compound, system, functional, remark, result
(101) surface of α-cristobalite SiO₂ with 4.9 Q³ silanols/nm², "band of the Si-O stretch of OH bonded to Si (mixed with the motion of the slab's own bonds; bend of OH bonded to Si; the higher in wavenumber of 2 such; one mode per cell) at the reacting site before the step O-MoCl4* + H2O → O-MoCl3(OH)* + HCl (earlier: MoCl5 binds at O-H and loses Cl as HCl), A_cell = 1.6 nm²", rev-vdW-DF2, not checked against measurements, "infrared intensity I_⊥ (per cell, field perpendicular to the surface plane) 7.9 km/mol"
"Si(100)-(2×1), with one H on each dimer atom", "band of the symmetric Si-Cl stretch of Cl bonded to Si (mixed with the Si-Si stretch of Si bonded to C, two Cl and Si; one mode per cell) at the reacting site after the step Si-H* + Si(nPr)Cl3 → Si-Si(nPr)Cl2* + HCl, 1.2 nm² cell", GGA-PBEsol, "not checked against measurements; the product may have lower forms; rough, from few k-points", IR band intensity per simulation cell (sum over both field directions parallel to the surface) 9.3 km/mol
β-Si3N4(0001) with 6.0 Cl and 6.0 NH per nm², "band of the N-H stretch of weakly hydrogen-bonded NH bonded to two Si (9 modes per cell), 1.5 nm² cell", r2SCAN+rVV10, not checked against measurements, "infrared intensity I_⊥ (per cell, field perpendicular to the surface plane) 95 km/mol"
"NH₂/H-terminated AlN(10-10) (one NH₂ on each surface Al, one H on each surface N)", "band of the symmetric Si-C stretch of CH3 bonded to Si (mixed with the wag of NH2 bonded to Al; one mode per cell) at the reacting site after the step N-H* + SiMe3(NMe2) → N-SiMe3* + HNMe2, A_cell = 0.9 nm²", r2SCAN+rVV10, "not checked against measurements; the product may have lower forms; less sure, as it couples to atoms that were held", "infrared intensity I_⊥ (per cell, field perpendicular to the surface plane) 0.4 km/mol"